{"compound": "bare Cu(111)", "system": "surface Cu atom (bonded to 9 Cu, and to O of the adsorbate; level with the adsorbate-free surface's top heavy atom; one of 5 alike) beside reacted HNO3 (split into NO2 (on Cu) and OH (on Cu)), coverage 1.14 per nm²", "method": "r2SCAN on r2SCAN+rVV10 geometries", "remark": "other products may be lower", "Bader effective charge of copper in the ground state [e]": 0.20, "Bader charge on core-ionised Cu, counting the hole's positive charge [e]": 0.69, "CLS_max − CLS_min for Cu 2p3/2 over like atoms (initial state) [eV]": 0.35}